Calculated properties

rev-vdW-DF2//r2SCAN+rVV10 gives the etch step (*NH)(*O)2SiF + HF(g) + NH3(g) → (*NH)(*O)SiF2 + *OH + NH3(g) (HF breaking the Si-O back bond, with NH3 as the proton's relay; NH in place of one of the site's O neighbours) on α-cristobalite SiO2(101) at a single-silanol coverage of 4.9 groups/nm² (1.63 nm² cell) (remark: r2SCAN+rVV10 missed its lab check on barriers; a barrierless path may exist; a lower adsorbed state, with the proton already passed, may exist; the saddle may be that of another motion) a ΔE‡ relative to the adsorbed reactants of 1.19 eV. r2SCAN+rVV10 predicts that the reaction SiH2Cl2(g) → SiH2Cl* + Cl* (dissociative adsorption) at two bonded surface atoms (bare Si and bare Si) on Si(110) surface with all other surface sites capped by H (1.25 nm² cell) (remark: this method missed its lab check on barriers) has a forward reaction barrier from the adsorbed state of 0.05 eV, an ETS relative to separated reactants of -0.34 eV, a reverse barrier of 1.94 eV and a ΔE‡_overall, largest rise from any state to a subsequent one of 0.05 eV.